compound & symmetry & method & remark & result \\
\hline
Zr2PTe & R3m & r2SCAN meta-GGA & metallic, and in good metals electrons carry most of the heat & B/G ratio 1.74; longitudinal wave velocity 5.39 km/s; S-wave velocity VS 3.07 km/s; average sound speed v_avg 3.41 km/s; Debye temp. 365 K; amorphous limit of the lattice thermal conductivity 0.83 W m⁻¹ K⁻¹ \\
C11H17NO & C2 & r2SCAN+rVV10 & - & density of states effective mass for electrons 8.4 m_e; effective density of states in the conduction band at 300 K 6.1e+20 per cm³; energy separation to the next conduction band 0.00 eV; mh* 12 m_e; density-of-states mass md* for holes 7.3 m_e; Nv at 300 K 5e+20 per cm³ \\
PdNiAgO4 & Imma & HSE06 hybrid DFT & - & computed band-gap energy 0.60 eV \\
HgCu2SrBa3Tl2O10 & I4mm & r2SCAN meta-GGA & - & formation energy per atom -1.70 eV/atom \\